Relaxed structures from a DFT study of the step SiMe3(NMe2) → SiMe3* + NMe2* on bare Cu(100)

They can include metastable forms, forms that only their symmetry keeps from distorting, and reference structures, such as a clean host or a free molecule. Many lattices were held, and may come from another functional. Learned potentials proposed many of the starting structures, and made any amorphous part.

A slab (5 C, 64 Cu, 15 H, 1 N and 1 Si atoms), relaxed in r2SCAN+rVV10 with the first 32 atoms held:
86
Lattice="10.07 0 0 0 10.07 0 0 0 19" pbc="T T F"
Cu 1.259 1.259 4.75
Cu 3.776 1.259 4.75
Cu 6.294 1.259 4.75
Cu 8.811 1.259 4.75
Cu 1.259 3.776 4.75
Cu 3.776 3.776 4.75
Cu 6.294 3.776 4.75
Cu 8.811 3.776 4.75
Cu 1.259 6.294 4.75
Cu 3.776 6.294 4.75
Cu 6.294 6.294 4.75
Cu 8.811 6.294 4.75
Cu 1.259 8.811 4.75
Cu 3.776 8.811 4.75
Cu 6.294 8.811 4.75
Cu 8.811 8.811 4.75
Cu 0 0 6.53
Cu 2.518 0 6.53
Cu 5.035 0 6.53
Cu 7.552 0 6.53
Cu 0 2.518 6.53
Cu 2.518 2.518 6.53
Cu 5.035 2.518 6.53
Cu 7.552 2.518 6.53
Cu 0 5.035 6.53
Cu 2.518 5.035 6.53
Cu 5.035 5.035 6.53
Cu 7.552 5.035 6.53
Cu 0 7.552 6.53
Cu 2.518 7.552 6.53
Cu 5.035 7.552 6.53
Cu 7.552 7.552 6.53
Cu 1.285 1.28 8.337
Cu 3.775 1.279 8.331
Cu 6.275 1.275 8.337
Cu 8.807 1.255 8.287
Cu 3.772 3.764 8.332
Cu 6.276 3.754 8.341
Cu 8.825 3.771 8.317
Cu 1.25 6.295 8.3
Cu 3.777 6.29 8.303
Cu 6.303 6.294 8.302
Cu 8.809 6.294 8.307
Cu 1.232 8.829 8.319
Cu 3.772 8.811 8.298
Cu 6.311 8.814 8.307
Cu 8.818 8.814 8.32
Cu 1.271 3.74 8.364
Cu 7.571 2.524 10.048
Cu 7.56 5.037 10.039
Cu 10.064 5.034 10.037
Cu 2.496 5.087 10.021
Cu 5.055 5.079 10.017
Cu 7.553 7.549 10.048
Cu -0.001 7.551 10.039
Cu 2.516 7.556 10.03
Cu 5.035 7.551 10.031
Cu 2.507 10.031 10.012
Cu 5.045 10.018 10.011
Cu 7.555 10.068 10.047
Cu 10.043 0.04 10.106
Cu 10.043 2.473 10.117
Cu 2.511 2.528 10.214
Cu 5.074 2.506 10.182
N 3.819 2.532 11.725
H 3.742 0.432 12.019
H 3.91 4.639 11.982
Si 9.429 1.228 12.2
H 7.071 2.095 12.54
H 7.083 0.326 12.554
C 3.814 1.363 12.604
C 3.933 3.713 12.581
H 1.189 2.884 12.746
H 9.679 3.673 12.783
H 9.745 8.863 12.786
H 1.233 9.696 12.802
C 7.65 1.216 12.853
C 0.141 2.748 13.025
C 0.172 9.803 13.044
H 4.733 1.308 13.206
H 4.876 3.706 13.15
H 2.959 1.389 13.298
H 3.106 3.771 13.305
H 7.701 1.224 13.952
H 0.087 2.596 14.113
H 0.08 9.952 14.129

A slab (5 C, 64 Cu, 15 H, 1 N and 1 Si atoms), relaxed in rev-vdW-DF2 with the first 32 atoms held:
86
Lattice="10.07 0 0 0 10.07 0 0 0 19" pbc="T T F"
Cu 1.259 1.259 4.75
Cu 3.776 1.259 4.75
Cu 6.294 1.259 4.75
Cu 8.811 1.259 4.75
Cu 1.259 3.776 4.75
Cu 3.776 3.776 4.75
Cu 6.294 3.776 4.75
Cu 8.811 3.776 4.75
Cu 1.259 6.294 4.75
Cu 3.776 6.294 4.75
Cu 6.294 6.294 4.75
Cu 8.811 6.294 4.75
Cu 1.259 8.811 4.75
Cu 3.776 8.811 4.75
Cu 6.294 8.811 4.75
Cu 8.811 8.811 4.75
Cu 0 0 6.53
Cu 2.518 0 6.53
Cu 5.035 0 6.53
Cu 7.552 0 6.53
Cu 0 2.518 6.53
Cu 2.518 2.518 6.53
Cu 5.035 2.518 6.53
Cu 7.552 2.518 6.53
Cu 0 5.035 6.53
Cu 2.518 5.035 6.53
Cu 5.035 5.035 6.53
Cu 7.552 5.035 6.53
Cu 0 7.552 6.53
Cu 2.518 7.552 6.53
Cu 5.035 7.552 6.53
Cu 7.552 7.552 6.53
Cu 8.812 1.255 8.331
Cu 1.25 6.296 8.344
Cu 3.776 6.293 8.346
Cu 6.303 6.292 8.345
Cu 3.77 8.811 8.341
Cu 6.306 8.808 8.347
Cu 1.282 1.282 8.385
Cu 3.774 1.281 8.379
Cu 6.275 1.274 8.38
Cu 1.273 3.742 8.414
Cu 3.773 3.764 8.379
Cu 6.28 3.755 8.385
Cu 8.828 3.771 8.362
Cu 8.81 6.294 8.353
Cu 1.232 8.829 8.363
Cu 8.817 8.815 8.365
Cu 7.578 2.519 10.132
Cu 7.56 5.033 10.135
Cu 10.065 5.034 10.133
Cu 2.498 5.089 10.109
Cu 5.055 5.077 10.1
Cu 5.034 7.549 10.128
Cu 7.552 7.546 10.141
Cu -0.001 7.558 10.133
Cu 2.515 7.561 10.128
Cu 2.502 10.037 10.099
Cu 5.042 10.018 10.096
Cu 7.545 10.063 10.126
Cu 10.037 0.042 10.206
Cu 10.053 2.477 10.217
Cu 2.523 2.537 10.326
Cu 5.084 2.504 10.281
N 3.844 2.537 11.85
H 3.759 0.428 12.146
H 3.947 4.654 12.107
Si 9.492 1.266 12.35
H 7.155 0.314 12.707
C 3.844 1.365 12.733
H 7.114 2.098 12.693
C 3.972 3.722 12.708
H 1.227 2.969 12.915
H 9.685 3.724 12.941
H 9.844 8.89 12.929
H 1.333 9.749 12.943
C 7.707 1.221 13.011
C 0.174 2.806 13.188
C 0.264 9.842 13.189
H 4.779 1.308 13.328
H 4.927 3.708 13.273
H 2.994 1.399 13.445
H 3.146 3.781 13.447
H 7.762 1.231 14.117
H 0.112 2.647 14.283
H 0.17 9.991 14.284

A slab (5 C, 64 Cu, 15 H, 1 N and 1 Si atoms), relaxed in PBEsol with the first 32 atoms held:
86
Lattice="10.07 0 0 0 10.07 0 0 0 19" pbc="T T F"
Cu 1.259 1.259 4.75
Cu 3.776 1.259 4.75
Cu 6.294 1.259 4.75
Cu 8.811 1.259 4.75
Cu 1.259 3.776 4.75
Cu 3.776 3.776 4.75
Cu 6.294 3.776 4.75
Cu 8.811 3.776 4.75
Cu 1.259 6.294 4.75
Cu 3.776 6.294 4.75
Cu 6.294 6.294 4.75
Cu 8.811 6.294 4.75
Cu 1.259 8.811 4.75
Cu 3.776 8.811 4.75
Cu 6.294 8.811 4.75
Cu 8.811 8.811 4.75
Cu 0 0 6.53
Cu 2.518 0 6.53
Cu 5.035 0 6.53
Cu 7.552 0 6.53
Cu 0 2.518 6.53
Cu 2.518 2.518 6.53
Cu 5.035 2.518 6.53
Cu 7.552 2.518 6.53
Cu 0 5.035 6.53
Cu 2.518 5.035 6.53
Cu 5.035 5.035 6.53
Cu 7.552 5.035 6.53
Cu 0 7.552 6.53
Cu 2.518 7.552 6.53
Cu 5.035 7.552 6.53
Cu 7.552 7.552 6.53
Cu 1.283 1.28 8.342
Cu 3.777 1.277 8.33
Cu 6.277 1.275 8.341
Cu 8.809 1.255 8.292
Cu 3.775 3.765 8.331
Cu 8.819 3.773 8.317
Cu 1.251 6.298 8.302
Cu 3.777 6.291 8.305
Cu 6.301 6.29 8.305
Cu 8.809 6.295 8.309
Cu 1.233 8.83 8.324
Cu 3.772 8.81 8.3
Cu 6.308 8.812 8.309
Cu 8.817 8.816 8.322
Cu 1.271 3.745 8.36
Cu 6.282 3.748 8.352
Cu 7.56 5.033 10.043
Cu 10.065 5.043 10.039
Cu 2.5 5.086 10.024
Cu 5.051 5.078 10.025
Cu 7.553 7.546 10.048
Cu 2.515 7.556 10.036
Cu 5.034 7.55 10.036
Cu 10.068 7.556 10.043
Cu 2.509 10.031 10.019
Cu 5.043 10.019 10.016
Cu 10.038 0.044 10.113
Cu 7.586 2.507 10.076
Cu 10.049 2.493 10.112
Cu 7.552 10.063 10.053
Cu 2.512 2.529 10.207
Cu 5.069 2.507 10.186
N 3.808 2.533 11.712
H 3.737 0.426 11.985
H 3.897 4.646 11.953
Si 9.311 1.328 12.155
H 6.947 2.224 12.492
H 6.967 0.441 12.556
C 3.789 1.365 12.585
C 3.895 3.712 12.565
H 9.608 8.926 12.688
C 7.536 1.349 12.831
H 1.156 2.876 12.753
H 9.681 3.767 12.752
H 1.103 9.779 12.779
C 0.085 2.804 13.009
C 0.023 9.872 12.984
H 4.704 1.312 13.213
H 4.823 3.706 13.175
H 2.912 1.381 13.266
H 3.033 3.777 13.265
H 7.607 1.391 13.937
H 10.061 2.647 14.102
H 9.956 10.004 14.076
